Simulation summary

| Compound | Functional | Remark | Energy of formation (E_form) [eV/atom] |
|---|---|---|---|
| Al–Si–La–O glass (19 at.% Al, 10.2 at.% Si, 8.7 at.% La and 62 at.% O) | DFT (r2SCAN) | a learned potential made the glass | -3.233 |
| Si–Mg–O glass (25.1 at.% Si, 12.4 at.% Mg and 62.5 at.% O) | DFT (r2SCAN) | a learned potential made the glass | -2.91 |
| GaGeAsSe glass (atomic ratio Ga:Ge:As:Se = 9:11.5:24:55.5) | r2SCAN+D3 | a learned potential made the glass | -0.196 |
| amorphous As24Sb23Ge11.5Se30.3Te11.2 | r2SCAN+D3 | a learned potential made the glass | -0.0362 |
| amorphous Si51Al31Y18 oxynitride with 37% N | DFT (r2SCAN) | a learned potential made the glass | -2.40 |
| Si–Al–O–N glass (25.2 at.% Si, 14.2 at.% Al, 38.2 at.% O and 22.4 at.% N) | DFT (r2SCAN) | a learned potential made the glass | -2.204 |
| Si–Y–Al–O–N glass (26.4 at.% Si, 7 at.% Y, 5.4 at.% Al, 40.3 at.% O and 20.8 at.% N) | DFT (r2SCAN) | a learned potential made the glass | -2.389 |
| amorphous Al75Si25 oxide | DFT (r2SCAN) | a learned potential made the glass | -3.054 |
| Si–Al–Sr–Y–O glass (15.6 at.% Si, 13 at.% Al, 6.5 at.% Sr, 3.1 at.% Y and 61.8 at.% O) | DFT (r2SCAN) | a learned potential made the glass | -3.159 |
| AsTeSe glass (atomic ratio As:Te:Se = 25:51:24) | r2SCAN+D3 | a learned potential made the glass | 0.0695 |
| Si–Sr–O–N glass (32 at.% Si, 4 at.% Sr, 56.4 at.% O and 7.7 at.% N) | DFT (r2SCAN) | a learned potential made the glass | -2.681 |
| Si–O–N glass (35.2 at.% Si, 53.8 at.% O and 11 at.% N) | DFT (r2SCAN) | a learned potential made the glass | -2.523 |
| GeSiTeSe glass (atomic ratio Ge:Si:Te:Se = 37:13:19:31) | r2SCAN+D3 | a learned potential made the glass | -0.0849 |
| GaGeSiSe glass (atomic ratio Ga:Ge:Si:Se = 9:30:7:54) | r2SCAN+D3 | a learned potential made the glass | -0.267 |
| Si–Ta–O glass (23.6 at.% Si, 8.3 at.% Ta and 68.1 at.% O) | DFT (r2SCAN) | a learned potential made the glass | -2.917 |
| Si–Mg–O glass (21.3 at.% Si, 18.1 at.% Mg and 60.6 at.% O) | DFT (r2SCAN) | a learned potential made the glass | -2.914 |
| GaGeSbTe glass (atomic ratio Ga:Ge:Sb:Te = 11:25:13:51) | r2SCAN+D3 | a learned potential made the glass | -0.0340 |
| SiAsSe glass (atomic ratio Si:As:Se = 11.5:24:64.5) | r2SCAN+D3 | a learned potential made the glass | -0.157 |
| GeTeS glass (atomic ratio Ge:Te:S = 32:22.4:45.6) | r2SCAN+D3 | a learned potential made the glass | -0.172 |
| Si–Al–Y–O–N glass (20.1 at.% Si, 11.6 at.% Al, 7 at.% Y, 47.8 at.% O and 13.5 at.% N) | DFT (r2SCAN) | a learned potential made the glass | -2.685 |
| Si–Sc–Mg–O glass (18.3 at.% Si, 11.4 at.% Sc, 8.4 at.% Mg and 62 at.% O) | DFT (r2SCAN) | a learned potential made the glass | -3.145 |
| amorphous Al50Si35La15 oxide | DFT (r2SCAN) | a learned potential made the glass | -3.152 |
| GeSiSe glass (atomic ratio Ge:Si:Se = 19:7:74) | r2SCAN+D3 | a learned potential made the glass | -0.180 |
| Si–Y–Al–O–N glass (22.8 at.% Si, 11.6 at.% Y, 5.6 at.% Al, 37.2 at.% O and 22.8 at.% N) | DFT (r2SCAN) | a learned potential made the glass | -2.451 |